DFT results

Task: estimate the scalar-relativistic Hartree-Fock result for an isolated pair of neutral Sn atoms (lowest electronic state found, relative to the separate atoms) (remark: not checked against measurements).
Answer: interatomic potential at 2.4 Å -0.165 eV

Q: What does scalar-relativistic LDA give for the isolated neutral Ni–Ag diatomic system (lowest-energy state found, with respect to the isolated atoms) (remark: not checked against measurements)?
A: The interatomic potential at 0.3 Å is 8300.7 eV, the interatomic potential at 0.35 Å is 5577.1 eV, the interatomic potential at 0.4 Å is 3868.3 eV, the interatomic potential at 0.45 Å is 2779.6 eV, the interatomic potential at 0.5 Å is 2025.9 eV and the interatomic potential at 0.6 Å is 1055.8 eV.

Q: What does scalar-relativistic MP2 give for the isolated neutral Ni–Te diatomic system (lowest-energy state found, with respect to the isolated atoms) (remark: not checked against measurements; far from CCSD(T), as second order isn't enough)?
A: The interatomic potential at 1.5 Å is 11.99 eV.

Q: What does scalar-relativistic MP2 give for the isolated neutral Se–Ta diatomic system (lowest-energy state found, with respect to the isolated atoms) (remark: not checked against measurements; lacks spin-orbit coupling, which matters here)?
A: The interatomic potential at 1.6 Å is 8.516 eV, the interatomic potential at 1.8 Å is -0.837 eV and the interatomic potential at 2 Å is -4.295 eV.

Task: estimate the scalar-relativistic r2SCAN result for an isolated pair of neutral S and Au atoms (lowest electronic state found, relative to the separate atoms) (remark: not checked against measurements).
Answer: interatomic potential at 0.3 Å 7416.4 eV, interatomic potential at 0.35 Å 4986.7 eV, interatomic potential at 0.4 Å 3463.3 eV, interatomic potential at 0.45 Å 2453.8 eV, interatomic potential at 0.5 Å 1775.5 eV and interatomic potential at 0.6 Å 992.3 eV

Task: estimate the scalar-relativistic PBE0 result for an isolated pair of neutral As and Pt atoms (lowest electronic state found, relative to the separate atoms) (remark: not checked against measurements).
Answer: interatomic potential at 0.8 Å 531.8 eV, interatomic potential at 0.9 Å 327.2 eV and interatomic potential at 1 Å 203.9 eV

Q: What does scalar-relativistic CCSD(T) give for the isolated neutral F–Co diatomic system (lowest-energy state found, with respect to the isolated atoms) (remark: not checked against measurements; less sure, as one determinant describes the pair poorly)?
A: The interatomic potential at 1.5 Å is -2.907 eV.

Task: estimate the scalar-relativistic CCSD(T) result for the isolated neutral C–Ta diatomic system (lowest-energy state found, with respect to the isolated atoms) (remark: not checked against measurements).
Answer: interatomic potential at 0.2 Å 6991.2 eV, interatomic potential at 0.25 Å 4249.7 eV, interatomic potential at 0.3 Å 2768.3 eV, interatomic potential at 0.35 Å 1869.1 eV, interatomic potential at 0.4 Å 1292.1 eV and interatomic potential at 0.45 Å 915.9 eV

Task: estimate the scalar-relativistic MP2 result for the isolated neutral Al–Sb diatomic system (lowest-energy state found, with respect to the isolated atoms) (remark: not checked against measurements).
Answer: interatomic potential at 1.2 Å 47.10 eV, interatomic potential at 1.3 Å 31.76 eV, interatomic potential at 1.4 Å 21.38 eV, interatomic potential at 1.5 Å 14.15 eV, interatomic potential at 1.6 Å 9.021 eV and interatomic potential at 1.8 Å 2.852 eV

Q: What does scalar-relativistic ωB97M-V give for the isolated neutral Rb–Re diatomic system (lowest-energy state found, with respect to the isolated atoms) (remark: not checked against measurements; lacks spin-orbit coupling, which matters here)?
A: The interatomic potential at 1.8 Å is 8.381 eV, the interatomic potential at 2 Å is 4.202 eV, the interatomic potential at 2.2 Å is 2.293 eV, the interatomic potential at 2.4 Å is 1.170 eV, the interatomic potential at 2.6 Å is 0.525 eV and the interatomic potential at 2.8 Å is 0.171 eV.

Task: estimate the scalar-relativistic PBE0 result for the isolated neutral N–Ag diatomic system (lowest-energy state found, with respect to the isolated atoms) (remark: not checked against measurements).
Answer: interatomic potential at 0.45 Å 915.8 eV, interatomic potential at 0.5 Å 680.1 eV, interatomic potential at 0.6 Å 373.0 eV, interatomic potential at 0.7 Å 207.9 eV, interatomic potential at 0.8 Å 120.2 eV and interatomic potential at 0.9 Å 71.87 eV

Q: What does scalar-relativistic MP2 give for the isolated neutral Co–Te diatomic system (lowest-energy state found, with respect to the isolated atoms) (remark: not checked against measurements)?
A: The interatomic potential at 0.3 Å is 8729.8 eV, the interatomic potential at 0.9 Å is 253.9 eV, the interatomic potential at 1 Å is 158.3 eV, the interatomic potential at 1.1 Å is 97.08 eV, the interatomic potential at 1.2 Å is 59.57 eV and the interatomic potential at 1.3 Å is 38.51 eV.

Q: What does scalar-relativistic PBE0 give for the isolated neutral Cl–Ar diatomic system (lowest-energy state found, with respect to the isolated atoms) (remark: not checked against measurements)?
A: The interatomic potential at 1 Å is 85.93 eV, the interatomic potential at 1.1 Å is 55.44 eV, the interatomic potential at 1.2 Å is 36.58 eV, the interatomic potential at 1.3 Å is 24.97 eV, the interatomic potential at 1.4 Å is 17.84 eV and the interatomic potential at 1.5 Å is 12.79 eV.

Task: estimate the scalar-relativistic Hartree-Fock result for the isolated neutral I–Tl diatomic system (lowest-energy state found, with respect to the isolated atoms) (remark: not checked against measurements; lacks spin-orbit coupling, which matters here).
Answer: interatomic potential at 2 Å 5.183 eV, interatomic potential at 2.2 Å 0.864 eV and interatomic potential at 2.4 Å -1.230 eV

Q: What does scalar-relativistic LDA give for the isolated neutral Zn–Hg diatomic system (lowest-energy state found, with respect to the isolated atoms) (remark: not checked against measurements)?
A: The interatomic potential at 0.35 Å is 8340.5 eV, the interatomic potential at 0.4 Å is 5704.5 eV, the interatomic potential at 0.45 Å is 4030.2 eV, the interatomic potential at 0.5 Å is 2895.6 eV, the interatomic potential at 0.6 Å is 1522.6 eV and the interatomic potential at 0.7 Å is 846.4 eV.

Task: estimate the scalar-relativistic r2SCAN result for the isolated neutral Mg–Mn diatomic system (lowest-energy state found, with respect to the isolated atoms) (remark: not checked against measurements).
Answer: interatomic potential at 0.15 Å 10313.7 eV, interatomic potential at 0.2 Å 5878.0 eV, interatomic potential at 0.25 Å 3708.5 eV, interatomic potential at 0.3 Å 2521.5 eV, interatomic potential at 0.35 Å 1713.3 eV and interatomic potential at 0.4 Å 1184.8 eV